Computed values

crystal & system & theory & remark & log10 of the rate coefficient in s⁻¹ for crossing the barrier out of the adsorbed state at 800 °C & log10 of the rate coefficient in s⁻¹ for crossing the barrier out of the adsorbed state at 1000 °C \\
\hline
otherwise hydrogen-covered silicon (110) surface & reaction SiCl4(g) → SiCl3* + Cl* (dissociative adsorption) at two bonded surface atoms (bare Si and bare Si), surface cell area 1.25 nm² & transition-state theory on rev-vdW-DF2//r2SCAN+rVV10 & r2SCAN+rVV10 missed its lab check on barriers & 10.1 & 10.4 \\